DFT results

At the BEEF-vdW level, SrCaZnBiAs (Cmc21) shows an E_form of -0.8 eV per atom.

According to r²SCAN, Sc3Ag2Zn3 (#189) has a cell volume per atom of 19 Å³/atom.

According to r²SCAN, AgZr6Sn (#187) has a phonon contribution to the basal-plane electrical resistivity at room temperature of 132.9 μΩ cm, a phonon contribution to the c-axis resistivity at room temperature of 198.2 μΩ cm, a λ of 0.710 and an electron mean free path λ (300 K) of 1.510 nm.

At the MACE-MPA-0 (machine-learned potential) level, TaNbMoAl (#99) shows a GH of 68.31 GPa, a modulus of elasticity (Hill average) of 180.8 GPa, an elastic stiffness coefficient c11 of 282.9 GPa, an elastic stiffness coefficient c12 of 146.4 GPa, an elastic stiffness coefficient c13 of 119.1 GPa and an elastic stiffness coefficient c33 of 221.7 GPa.

According to HSE, CaRu2Al3 (#123) has a calculated band-gap energy of 0.0 eV.

At the HSE level, BaCuAlSi2 (#119) (+0.8% uniaxial strain parallel to [001]) shows a DOS within ~0.2 eV of EF of 0.156 states/eV per atom, an E_strained − E_unstrained of 0.373 meV atom⁻¹ and an applied uniaxial stress (σ > 0 for tension) of 0.738 GPa.

At the r²SCAN level, SnGeSiO6 (#149) (-3% (0001) biaxial strain) shows a static dielectric constant κ of 11.

According to HSE, Ba4PdPt3Te4 (#5) (remark: doubtful) has a calculated band-gap energy of 0.4 eV.

At the r2SCAN+rVV10 level, WOF3 (#63) (+2.4% (100) biaxial strain) shows a DOS within ~0.2 eV of EF of 0.739 states/eV per atom, an E_strained − E_unstrained of 18.38 meV atom⁻¹ and an average in-plane normal stress (+ tensile, − compressive) of 9.410 GPa.

According to DFT-LDA, L10 VPt (+3% (100) biaxial strain) (remark: without LO-TO splitting) has a highest optical phonon frequency at Γ of 192 cm-1.

According to r2SCAN+D4, La6AsPSe4 (#12) has a DOS within ~0.4 eV of EF of 0.482 states/eV per atom.

At the LAK level, Hf2S2SeTe (#156) shows a DOS within ~0.2 eV of EF of 0.147 states/eV per atom.